Calculated properties

compound; symmetry; system; method; remark; result
Al₂TeS; P4/mmm, #123; -; vdW-DF-cx; -; "N(E) within ~0.4 eV of E_F 0.351 states/eV per atom; mixing enthalpy with respect to Fm-3m AlTe and Fm-3m AlS 106.4 meV atom⁻¹"
MgZrCo (001) surface; Cmcm, #63; 11.9-Å-thick slab; r2SCAN+rVV10; -; N(E) within ~0.2 eV of E_F 0.839 states/eV per atom
RuNi₄ (001) surface; Immm, #71; 12.4-Å-thick slab; r2SCAN-L; -; N(E) within ~0.2 eV of E_F 1.391 states/eV per atom
CaLaNi₄Ge₂ (11-20) surface; P-6m2, #187; 4.1-Å-thick slab; HSE06; doubtful: it includes the strain energy of another functional's geometry; surface energy 1.3 J m⁻²
Ge₅Si₇C₄; P1, #1; neutral vacant Ge site (site 4 of 5), supercell size: 32 atoms; LDA; -; N(E) within ~0.4 eV of E_F 0.166 states/eV per atom
Rh3Sn4; R-3m; (10-11) surface, 10.5 Å film; SOGGA; doubtful: it includes the strain energy of another functional's geometry; surface energy 1.1 J m⁻²
NiGaSn; F-43m, #216; Si incorporated on the Ga sublattice, substituted fraction x = 1/8; r²SCAN; -; N(E) within ~0.4 eV of E_F 0.328 states/eV per atom
YPt₂Pd₃ (0001) surface; R-3m, #166; 14.0-Å-thick slab; PBEsol; -; vacuum work function 4.3 eV